* monoclinic Zn<sub>6</sub>S<sub>5</sub>Te in C2, monoclinic, neutral vacancy on the Zn sublattice (VZn) (site 2 of 3), cell size N<sub>atoms</sub> = 36: r2SCAN meta-GGA average outward displacement of the defect's nearest neighbors 0.015 Å, maximum host-atom displacement 0.139 Å
* W3Mo5 in P4mm, neutral W-on-Mo antisite (site 1 of 4), 32-atom cell: r2SCAN meta-GGA average outward displacement of the defect's nearest neighbors 0.002 Å, maximum host-atom displacement 0.003 Å
* Hf6RuAl2 in P-62m, neutral Ru-on-Al antisite, 27-atom cell: r2SCAN meta-GGA average outward displacement of the defect's nearest neighbors -0.033 Å, maximum host-atom displacement 0.159 Å
* InGa7TeSe7 in P1, neutral Se vacancy (site 5 of 7), 32-atom cell: rev-vdW-DF2 average outward displacement of the defect's nearest neighbors -0.106 Å, maximum host-atom displacement 0.396 Å